[PET-OMAD-S (machine-learned potential)] CaSnSb₂ (I4̄2d): E_form = -0.3 eV/atom